DFT results

Task: estimate the DFT (PBE) result for a (10$\bar{1}$0)-oriented film of zinc monoxide (~11 Å thick, outermost Zn replaced by Mg).
Answer: electron affinity (EA) 3.86 eV

Q: What does DFT (PBE) give for monoclinic ordered TiSi$_{0.875}$Ge$_{0.125}$ (#12)?
A: The mean density of states in a window of roughly ±0.4 eV centred on E$_{F}$ is 0.591 states/eV per atom.

Q: What does DFT (PBEsol) give for monoclinic Lu$_{2}$LaYB$_{16}$ (#6)?
A: The formation energy from the elements is -0.59 eV per atom.

Q: What does DFT (PBE) give for a sheet of TaS2 (R-3m) (2 layers)?
A: The mean density of states in a window of roughly ±0.2 eV centred on E$_{F}$ is 0.472 states/eV per atom.

Task: estimate the PET-MAD-S 1.6 (machine-learned potential) result for MoPBr (R3m) (remark: doubtful: it includes the strain energy of another functional's geometry).
Answer: formation energy from the elements -0.30 eV per atom

Q: What does DFT (PBEsol) give for the (11-20) surface of ZnSnCTe (R3m) (3.8 Å film)?
A: The E$_{vac}$ − E$_{VBM}$ is 5.07 eV.

Q: What does DFT (PBE) give for the rhombohedral GaAlPSb (11$\bar{2}$0) surface (#160) (8.2 Å slab) (remark: doubtful: it includes the strain energy of another functional's geometry)?
A: The E$_{surf}$ is 0.49 J/m².

Task: estimate the PET-OMat-S (machine-learned potential) result for trigonal Sc$_{2}$InN$_{3}$ (#164).
Answer: formation energy from the elements -1.20 eV per atom

Q: What does RPBE give for the (11-20) surface of TaSi3C4 (P3m1) (7.8 Å film)?
A: The mean density of states in a window of roughly ±0.2 eV centred on E$_{F}$ is 0.164 states/eV per atom.

Task: estimate the PET-OMat-S (machine-learned potential) result for cubic Na$_{3}$Au (#225).
Answer: formation energy from the elements -0.19 eV per atom

Q: What does SCAN give for the (010) surface of ZrPtGe2 (Pmn21) (12.5 Å film) (remark: doubtful: it includes the strain energy of another functional's geometry)?
A: The E$_{surf}$ is 1.23 J/m².

Q: What does DFT (PBE) give for the rhombohedral ordered Cd$_{0.5}$Mg$_{0.5}$O (10$\bar{1}$0) surface (#166) (4.5 Å slab)?
A: The E$_{surf}$ is 1.33 J/m².

Q: What does DFT (PBEsol) give for neutral Ga on the Te site in cubic Li$_{3}$SrGaTe$_{4}$ (#215) (36-atom host supercell) (remark: doubtful)?
A: The total spin moment m$_{s}$ of the cell is 0.018 μ_B and the maximum local spin moment is 0.001 μ_B.

Task: estimate the DFT (PBEsol) result for the (11-20) surface of PdAuSn2 (P-3m1) (6.4 Å film).
Answer: calculated band gap 0.00 eV

Q: What does DFT (PBE) give for a 2D form of monoclinic WMoS$_{2}$Se$_{2}$ (#6) (layer number N = 1)?
A: The E$_{vac}$ − E$_{VBM}$ is 5.50 eV.

Task: estimate the rev-vdW-DF2 result for a 2D form of 2H-tungsten(IV) telluride (#194) (layer number N = 1).
Answer: formation energy from the elements 0.03 eV per atom

Q: What does DFT (PBEsol) give for a neutral Ga vacancy (next to 4 P) in rhombohedral ordered GaP$_{0.5}$As$_{0.5}$ (#160) (32 atoms per supercell, pure elements as reference)?
A: The ΔE$_{f}$ is 3.91 eV.

Task: estimate the WC result for the monoclinic Hg$_{3}$ZnSe$_{2}$Te$_{2}$ (0 1 0) surface (#8) (10.9 Å slab).
Answer: electron affinity (EA) 4.18 eV

Q: What does BLYP give for BaSrTi2O6 (I4mm)?
A: The mean atomic volume is 13.5 Å^3/atom.

Q: What does PET-OMat-S (machine-learned potential) give for trigonal InAl$_{2}$P$_{2}$As (#156) (remark: without LO-TO splitting)?
A: The highest-frequency Γ mode without LO–TO splitting is 409 1/cm.

Task: estimate the DFT (PBEsol) result for the orthorhombic manganese monophosphide (1 0 0) surface (#62) (5.2 Å slab).
Answer: workfunction 4.95 eV

Q: What does LDA (VWN) give for a 2D form of tetragonal palladium diarsenide (#139) (2-layer) (remark: doubtful)?
A: The mean density of states in a window of roughly ±0.2 eV centred on E$_{F}$ is 0.403 states/eV per atom.

Task: estimate the PBE+D3(BJ) result for a P dopant on a Se site (site 4 of 4) in trigonal Hf$_{3}$Ta$_{2}$S$_{6}$Se$_{4}$ (#156) (on 1 of 12 sublattice sites).
Answer: mean density of states in a window of roughly ±0.4 eV centred on E$_{F}$ 0.339 states/eV per atom

Q: What does DFT (PBE) give for the orthorhombic FeCoB (1 1 0) surface (#69) (3.6 Å slab)?
A: The E$_{surf}$ is 2.50 J/m².

Task: estimate the r2SCAN meta-GGA result for a Cu dopant on a Mg site in perovskite potassium trifluoromagnesate (#221) (x_Cu = 25%).
Answer: total spin moment m$_{s}$ of the cell 1 μ_B and maximum local spin moment 0.795 μ_B

Task: estimate the PBE+D3(BJ) result for a 2D form of hexagonal ReSTe (#186) (layer number N = 1).
Answer: cleavage energy 0.68 J/m²

Q: What does r2SCAN+rVV10 give for a sheet of AuI (P42/ncm) (3 layers)?
A: The calculated minimum direct energy gap is 1.910 eV.

Task: estimate the DFT-LDA result for the monoclinic Ga$_{3}$Al$_{3}$As$_{3}$Bi$_{2}$Sb (0 1 0) surface (#8) (12.8 Å slab).
Answer: calculated band gap 0.55 eV

Q: What does DFT (PBEsol) give for the ThSi2-type barium digermanide (1 1 0) surface (10.0 Å slab)?
A: The mean distance to the closest neighbouring atom is 2.754 Å, the film thickness (nucleus to nucleus) is 8.358 Å and the minimum interatomic distance is 2.401 Å.

Task: estimate the PET-OMat-S (machine-learned potential) result for an As dopant on a Se site in rocksalt lead monoselenide (#225) (on 1 of 16 sublattice sites).
Answer: energy of substitution 1.44 eV

Task: estimate the DFT (PBE) result for a Ti dopant on a Nb site in rhombohedral Li$_{2}$NbBiO$_{6}$ (#146) (on 1 of 4 sublattice sites).
Answer: a 5.379 Å, c lattice constant 14.57 Å, mean distance between the dopant and its 6 nearest neighbours 2.003 Å and relative change in volume per atom -1.060 %

Task: estimate the DFT (PBEsol) result for V substituting for Ti in HfTiO4 (I-4m2) (1 in 5).
Answer: energy of substitution 2.74 eV